Calculations on ZnGaSbS in Cm with HSE06 yield a calculated bandgap energy of 0.63 eV.